Calculations on the (001) surface of FeCo3Ge in Cmcm (4.0 Å film) with MS-B86bl yield an electron work function of 4.37 eV. Calculations on a (10-10) slab of Ag5 Pt1 in #189 (17.0 Å film) with r2SCAN+SOC yield an electron work function of 4.17 eV. With HSEsol+SOC, we obtain for a (110) film of Sc5GeS4 (about 12 Å thick ({210} on the underlying cubic axes)) an electron work function of 2.51 eV. Calculations on the (10-11) surface of Ag2CuAl2 in R-3m (9.9 Å film) with EV93 yield an electron work function of 3.63 eV. Calculations on a (10-11) slab of Ni1 Sn1 in #191 (11.4 Å film) with HSE06 yield an electron work function of 4.57 eV. With WC, we obtain for a (010) slab of Cr2 Mn1 O8 W1 in #65 (9.6 Å film) (remark: not the ground state) an electron work function of 5.52 eV. With LDA, we obtain for a (11-20) slab of Cl6 Cs1 Re1 in #148 (14.0 Å film) an electron work function of 6.07 eV. With BEEF-vdW, we obtain for a (001) slab of Ge1 Mn1 Sc1 in #129 (13.4 Å film) an electron work function of 3.38 eV.